Computed values

an O vacancy with added 2 H near the interface of orthorhombic Hf0.5Zr0.5O2(100) on amorphous SiO2, 5.7 Å into the amorphous SiO2 from interface 1
functional: HISS
remark: one site in one model; one charge is only metastable; includes a wider rearrangement of the stack; the same calculation in HSE06 missed its lab check
Fermi energy, from the orthorhombic Hf0.5Zr0.5O2 VBM, at which charge states +2 and +1 are equally stable: 6.46 eV

V_O–2H complex near the o-Hf0.5Zr0.5O2(100)/a-Al2O3 interface, within non-crystalline Al2O3, 0.0 Å from interface no. 1
functional: TASK
remark: one site in one model; a metastable level in HSE06; the passivant doesn't stay bonded at the defect; a nearby site is lower; a lower state of another sort isn't counted; its depth differs with its charge; the same calculation in HSE06 missed its lab check
Fermi energy, from the orthorhombic Hf0.5Zr0.5O2 VBM, at which charge states +4 and +3 are equally stable: 3.76 eV